First-principles data

Crystal	Symmetry	Method	Result
LaCuSeS	P21/c	r2SCAN	electron mass 19° off the ab-plane normal 0.30 m_0; electron effective mass along b 0.43 m_0; electron effective mass along a direction 19° from [100] 1.7 m_0
Ba2Sr2CaTi5O15	Pm	r2SCAN	electron effective mass along b 0.50 m_0; electron mass 19° off the [10−1] direction 0.53 m_0; electron mass 18° off the [101] direction 12 m_0
strontium platinum bromide (Sr2PtBr8)	C2/m	r2SCAN+rVV10	electron effective mass along b 0.56 m_0; me*[001] 0.58 m_0
potassium copper chloride (K2Cu2Cl7)	P-1	r2SCAN+rVV10	electron mass 24° off the [111] direction 1.5 m_0; electron mass 7° off the [1−11] direction 4.2 m_0; electron mass 23° off the [1−1−1] direction 44 m_0
CdPSe2S	C2/m	r2SCAN+rVV10	electron effective mass along b 0.19 m_0; electron effective mass along a direction 3° from [100] 0.20 m_0; electron mass 3° off the ab-plane normal 0.83 m_0
Hf3TiO8	I-42m	r2SCAN	electron mass m* in the basal (ab) plane 2.4 m_0
C4H16B5NO11	P1	r2SCAN+rVV10	electron mass 7° off the [01−1] direction 0.67 m_0; electron effective mass along a direction 16° from [100] 0.73 m_0; electron mass 4° off the [1−1−1] direction 0.81 m_0
barium manganese oxide (BaMn2O4)	P2_1/m	r2SCAN+U	electron effective mass me* along the a direction 0.80 m_0
C14H15ClN4O	P-1	r2SCAN+rVV10	electron mass 8° off the [011] direction 6.2 m_0; electron effective mass at 18° from the normal to the bc plane 18 m_0; electron mass 15° off the [1−11] direction 36 m_0
ordered GeSe0.75S0.25	P-1	r2SCAN+rVV10	out-of-plane (⊥ ab) electron effective mass m* 0.11 m_0; electron effective mass along a direction 24° from [100] 1.0 m_0; electron effective mass at 28° from the normal to the ac plane 1.1 m_0
LiAgCaBr4	Imma	r2SCAN+rVV10	electron effective mass along b 0.30 m_0; me*[001] 0.37 m_0; electron effective mass me* along the a direction 0.41 m_0
C15H7NO3S	P-1	r2SCAN+rVV10	electron mass 5° off the ab-plane normal 2.2 m_0; electron mass 7° off the [1−10] direction 17 m_0; electron mass 4° off the [110] direction 25 m_0
barium tin antimonide (Ba4SnSb4)	P4_2/nmc	r2SCAN+rVV10	electron mass m* in the basal (ab) plane 0.46 m_0; me*[001] 1.8 m_0
Gd2GeWO8	I-4	r2SCAN	electron mass m* in the basal (ab) plane 1.9 m_0
sodium titanium chloride (Na3TiCl7)	Cm	r2SCAN+rVV10	electron mass 17° off the [10−1] direction 6.9 m_0; electron effective mass along b 7.4 m_0; electron mass 3° off the [101] direction 9.8 m_0
Fr2CoSe2	Ibam	r2SCAN+rVV10	me*[001] 2.2 m_0; electron effective mass me* along the a direction 19 m_0; electron effective mass along b 23 m_0
NaCuP2O7	Cc	r2SCAN	me*[001] 2.1 m_0; electron effective mass along b 8.8 m_0; me* (⊥ bc) 19 m_0
BaMgCdF6	Imma	r2SCAN	electron effective mass along b 0.58 m_0; electron effective mass me* along the a direction 0.61 m_0; me*[001] 0.63 m_0
AuAlO2	R-3m	r2SCAN	electron mass m* in the basal (ab) plane 1.2 m_0; me*[001] 0.29 m_0
BSeS	P-1	r2SCAN+rVV10	electron mass 22° off the [1−1−1] direction 1.4 m_0; electron effective mass me* (14° off the b-axis) 2.3 m_0; electron mass 23° off the [101] direction 12 m_0
Rb2TcBrCl5	I4mm	r2SCAN+rVV10	electron mass m* in the basal (ab) plane 1.8 m_0
Tl2ZrBr4Cl2	C2/m	r2SCAN+rVV10	electron effective mass along b 0.99 m_0; electron effective mass along a direction 17° from [001] 1.4 m_0; electron effective mass at 17° from the normal to the bc plane 6.6 m_0
double perovskite Nd2MgTiO6	-	r2SCAN	electron effective mass along b 1.9 m_0; electron effective mass along a direction 8° from [001] 3.9 m_0; electron effective mass at 8° from the normal to the bc plane 9.2 m_0
C7H5F2NO	P2_1	r2SCAN+rVV10	electron effective mass me* along the a direction 2.0 m_0; electron effective mass along b 6.2 m_0; out-of-plane (⊥ ab) electron effective mass m* 11 m_0
C7H18N2	Cmc2_1	r2SCAN+rVV10	me*[001] 0.59 m_0; electron effective mass along b 1.8 m_0; electron effective mass me* along the a direction 28 m_0
mullite-type BiMn2O5	-	r2SCAN+U	me*[001] 1.5 m_0; electron effective mass along b 5.7 m_0
CaCoF4	I41/a	r2SCAN+U	electron mass m* in the basal (ab) plane 47 m_0
PbCu2(SeO3)2Br2	Cmcm	r2SCAN	electron effective mass me* along the a direction 1.1 m_0; electron effective mass along b 6.5 m_0; me*[001] 15 m_0
thallium silver rhenium oxide (TlAgRe2O8)	C2/m	r2SCAN+rVV10	electron effective mass along a direction 18° from [100] 2.6 m_0; electron effective mass along b 3.1 m_0; electron mass 18° off the ab-plane normal 12 m_0
AgInSeS	I2_12_12_1	r2SCAN+rVV10	me*[001] 0.10 m_0; electron effective mass me* along the a direction 0.11 m_0; electron effective mass along b 0.13 m_0
C3H8INO2	P2_1/c	r2SCAN+rVV10	electron mass 6° off the ab-plane normal 5.1 m_0; electron effective mass along b 11 m_0; electron effective mass along a direction 6° from [100] 12 m_0
K6Pd3Br4Cl8	Amm2	r2SCAN+rVV10	me*[001] 0.56 m_0; electron effective mass along b 0.71 m_0; electron effective mass me* along the a direction 6.9 m_0